DFT results

r2SCAN ΔSCF on r2SCAN+rVV10 geometries predicts that an O atom (in O2; bonded to O, and to C of the surface; accepting an H bond from O) of reacted O2 (turned into CH3O2 (with CH3 from the slab, on Si)) on α-cristobalite SiO2 (101) with a trimethylsiloxy grafting density of 2.4 nm⁻² and a surface OH density of 2.4 nm⁻² (adsorbate coverage of 0.61 per nm²) (remark: its lab check passed, but had no case like this; one of several forms of this termination; other products may be lower; less sure, as electrons probably drifted into a level that the hole pulls down) has an O 1s core ionization energy (relative to the vacuum level of the surface with no adsorbate, calibrated using one experimental peak) of 539.00 eV, a binding energy offset of the oxygen 1s photoemission peak from the substrate's own peak of 1.73 eV and a final-state (screening) contribution to the O 1s binding energy shift from the substrate line of -0.44 eV.